r2SCAN+rVV10 predicts that Bi₄ZnMn₃ [#194] has a total magnetic moment per atom of 1.38 μB/atom.
r2SCAN+rVV10 gives Pd₂KBr₅ [#15] a total magnetic moment per atom of 0.00 μB/atom.
HSE06+D3 gives Th₂MgLi₂N₄ [#166] a total magnetic moment per atom of 0.00 μB/atom.
r2SCAN gives Cs2SbCl6 [P-3m1] a total magnetic moment per atom of 0.00 μB/atom.